Calculated properties

* Cr2O2BrF in Pmm2, no. 25: r²SCAN+U+rVV10 volume per atom 14.1 Å3/atom
* Cs4CaMg3F12 (cesium calcium magnesium fluoride) in R-3m, no. 166: GW (G₀W₀@r²SCAN) calculated E_gap 11.58 eV
* Hf4ON in P21/c, no. 14: DFT (r2SCAN) elastic constant C11 373 GPa, elastic constant C12 86.4 GPa, elastic constant C13 120 GPa, elastic constant C22 337 GPa, elastic constant C23 128 GPa, elastic constant C33 308 GPa
* C10H7NS in P-1, no. 2: r²SCAN+rVV10 shifted to the HSE06 gap refractive index n at 19° from [010] (λ = 589 nm) 1.56, refractive index at 589 nm at 24° to the c axis 2.10, refractive index at 589 nm for light polarized at 18° to a 2.14
* C15H19NO3S in P-1, no. 2: r²SCAN+rVV10 shifted to the HSE06 gap refractive index at 589 nm at 41° to the c axis 1.62, refractive index at 589 nm for light polarized at 43° to a 1.80, refractive index n at 47° from [010] (λ = 589 nm) 1.83
* Li8Sb2Se in Immm, 121Sb Mössbauer spectrum: DFT (r2SCAN) antimony isomer shift referenced to InSb 2.06 mm/s, e²qQ for Sb 2.15 mm/s, Sb-site Vzz -4.91 ×10²¹ V/m², ηQ(Sb) 0.21
* Na3SrEu2BiSb2 in Amm2, no. 38: r²SCAN+rVV10 Eu-projected spin moment magnitude from a calculation with spin-orbit coupling 6.93 μB
* HgAlSe2 (mercury aluminum selenide) in I4/mcm, no. 140: r²SCAN+rVV10 N(EF) including spin-orbit coupling 0.30 per eV per atom